{"compound": "bilayer of MoSiGeN4 (N-Ge-N-Mo-N-Si-N from the bottom) on MoSiGeN4 (N-Si-N-Mo-N-Ge-N from the bottom) sliding from AbBcBbA BcCaCcB to AbBcBbA CaAbAaC stacking", "system": "sites labeled bottom to top, uppercase for anions and lowercase for cations", "method": "rev-vdW-DF2", "remark": "the same calculation in r2SCAN+rVV10 missed its lab check", "shear domain wall thickness in the FK model [nm]": 7.00}
{"compound": "bilayer of GaSe-type GaInS2 (S-In-Ga-S from the bottom) on GaSe-type GaInS2 (S-Ga-In-S from the bottom) sliding from AbbA BccB to AbbA CaaC stacking", "system": "sites labeled bottom to top, uppercase for anions and lowercase for cations", "method": "r²SCAN+rVV10", "remark": "this method missed its lab check", "shear domain wall thickness in the FK model [nm]": 4.06}